amorphous In53Zn40Ge7 oxide; r²SCAN (remark: a learned potential made the glass); static dielectric constant 15.3
amorphous zinc indium gallium oxide (In/(Zn+In+Ga) = 0.32, Ga/(Zn+In+Ga) = 0.18); r2SCAN+rVV10 (remark: a learned potential made the glass); density 5.999 g/cm³; Young's modulus 96.8 GPa; mean coordination of the cations 4.66; mean bond length 2.029 Å; formation energy -1.71 eV/atom
Fe0.81B0.14C0.05 metallic glass; r²SCAN (remark: a learned potential made the glass); density 7.359 g/cm³; mean coordination 12.0; mean bond length 2.483 Å; formation energy 0.0822 eV/atom
a-Se0.57Ge0.38Sn0.05; r²SCAN (remark: a learned potential made the glass); static dielectric constant 18.3